Computed values

COOH adsorbed on the Al/Sc-terminated Al3Sc(111) surface by rev-vdW-DF2 => net Bader charge on the adsorbate -1.32 e, work function change on adsorption (one adsorbate per 1.16 nm²) -0.08 eV, highest harmonic wavenumber of the adsorbate 3573 cm-1